Simulation summary

formula & symmetry & functional & result \\
\hline
BiO$_2$ & #87 & r2SCAN & EFG V$_{zz}$ (Bi) 16.8 ×10²¹ V/m²; bismuth electric field gradient (EFG) asymmetry parameter 0.08; size of the Bi NMR quadrupolar coupling C$_Q$ 172 MHz; highest ν$_{NQR}$(Bi) 28.6 MHz \\
AlZn$_2$AuY & #44 & r2SCAN & volume per atom 19 Å³/atom \\
Al$_5$La$_4$Ba & #123 & r2SCAN & E$_{form}$ -0.3 eV atom⁻¹ \\
Ni$_8$Nb & #139 & r2SCAN & EFG V$_{zz}$ (Nb) -2.25 ×10²¹ V/m²; niobium electric field gradient (EFG) asymmetry parameter 0.00; size of the Nb NMR quadrupolar coupling C$_Q$ 17.4 MHz; highest ν$_{NQR}$(Nb) 2.90 MHz \\
Ir$_2$HfScLa & #119 & r2SCAN & average Bader volume of La 22.9 Å3; average Bader volume of Sc 11.1 Å3; average Bader volume of Hf 16.0 Å3; average Bader volume of Ir 30.6 Å3 \\
V3MoRu2 & P4/mmm & r2SCAN & (ρλ)_max (worst transport axis) 15.9 ×10⁻¹⁶ Ω m²; degree of spin polarization of the current 1 % \\
CsRbB$_2$F$_8$ & #166 & HSE06 & computed band-gap energy 10.1 eV \\
Rh$_4$MgY$_5$ & #123 & r2SCAN & ε$_2$ at 0.5 eV excluding the intraband (Drude) term 76; ε$_2$ at 0.75 eV excluding the intraband (Drude) term 45; ε$_2$ at 1 eV excluding the intraband (Drude) term 29; ε$_2$ at 1.25 eV excluding the intraband (Drude) term 19; ε$_2$ at 1.5 eV excluding the intraband (Drude) term 14; ε$_2$ at 2 eV excluding the intraband (Drude) term 8.8 \\
Ba3Cu4Si4 & C2/m & r2SCAN & E$_{form}$ -0.3 eV atom⁻¹ \\
Pt$_7$V & #139 & r2SCAN & bare plasma frequency ω$_{pl}$ 4.49 eV; square root of the mean-square Fermi velocity 3.15 ×10⁵ m/s; λ × ρ$_0$ 8.87 ×10⁻¹⁶ Ω m²; lowest plasma frequency ω$_p$ 3.33 eV; Drude plasma energy (maximum over directions) 4.97 eV; product of bulk resistivity and mean free path (ρ$_{0λ}$) along the optimal axis 7.52 ×10⁻¹⁶ Ω m² \\
GaNi$_6$Te$_2$ & #107 & r2SCAN & mean net atomic charge of Ni from Bader analysis -0.05 e; mean net atomic charge of Ga from Bader analysis 0.42 e; mean net atomic charge of Te from Bader analysis -0.06 e \\
Ga$_3$Au$_2$PdMg$_3$ & #189 & r2SCAN & L* 82; a* coordinate in CIELAB color space 9; yellowness (b*) -2; CIELAB chroma C* 9 \\
RbCmO$_2$ & #166 & r2SCAN & computed band-gap energy 2.6 eV \\
TaY$_2$LaO$_7$ & #63 & HSE06 & computed minimum direct band gap 5.56 eV; computed electronic band gap E$_g$ with SOC included 5.23 eV; computed minimum direct band gap with spin-orbit coupling 5.44 eV \\
Au$_3$Pd$_3$Mg$_2$ & #47 & r2SCAN & incompressibility 140 GPa \\
V$_3$Mg$_2$NaO$_{10}$ & #2 & r2SCAN & E_above_hull 0.0 meV atom⁻¹; cohesive energy E$_c$ 5.63 eV atom⁻¹; density 3.18 g/cm³ \\